Computed values

VRhP (space group Pnma)
functional: r²SCAN
maximum spin moment within an atomic sphere: 1.66 μ_B
relative energy of the lowest-lying non-altermagnetic spin structure (lowest altermagnet taken as zero): -89 meV per magnetic atom

Cs3ErY2S6 (space group C2/m)
functional: r2SCAN+rVV10
volume per atom: 28 Å³/atom

SrTe2F11 (space group Ibam)
functional: HSE06
calculated smallest direct band-gap energy Eg,dir: 1.36 eV
calculated band-gap energy (incl. SOC): 1.36 eV

MgCr6Ge6 (space group Amm2)
functional: r²SCAN
net magnetic moment μ: 0.0 μB/atom

ordered HfGa1.5Al1.5 (space group Pmmm)
functional: r²SCAN
mean net atomic charge of Hf from Bader analysis: 1.03 e
mean net atomic charge of Ga from Bader analysis: -0.87 e
mean net atomic charge of Al from Bader analysis: 0.19 e

Sc4Ag2AuIn (space group R-3m)
functional: r²SCAN
bulk modulus B0: 92 GPa

Y3PdCd3Ge2 (space group P-62m)
functional: r²SCAN
L*: 73
CIELAB red-green coordinate a*: 5
yellowness (b*): -6
chroma (C*ab): 8

Li3Co(BO3)2 (space group P-1)
functional: r2SCAN+U
mean net atomic charge of Li from Bader analysis: 0.90 e
mean net atomic charge of Co from Bader analysis: 1.71 e
mean net atomic charge of B from Bader analysis: 2.41 e
mean net atomic charge of O from Bader analysis: -1.54 e

Cs2BaInBi2 (space group Pmc2_1)
functional: r2SCAN+rVV10
plasma frequency: 2.12 eV
r.m.s. Fermi speed: 6.95 ×10⁵ m/s
product of electrical resistivity ρ and carrier mean free path λ: 82.7 ×10⁻¹⁶ Ω m²
ħω_p,min: 0.26 eV
largest intraband plasma frequency: 3.62 eV
resistivity–mean free path product along the best axis: 28.6 ×10⁻¹⁶ Ω m²

FeIn(AsO4)2 (space group I-4m2)
functional: r2SCAN+U shifted to the HSE06 gap
RI at 589 nm (polarization ⊥ c): 1.99
refractive index along the c axis at 589 nm: 2.12

ordered CuIn1.5Ga4.5 (space group Immm)
functional: r²SCAN
mean atoms-in-molecules (AIM) basin volume for Cu: 15.0 Å³
mean atoms-in-molecules (AIM) basin volume for In: 22.3 Å³
mean atoms-in-molecules (AIM) basin volume for Ga: 18.1 Å³

NbPdSn (space group P6_3/mmc)
functional: r²SCAN
σ_abs/V for a small spherical nanoparticle in water at λ = 400–700 nm: 13 μm²/μm³
σ_abs/V for a small spherical nanoparticle in water at λ = 700–1350 nm: 5.8 μm²/μm³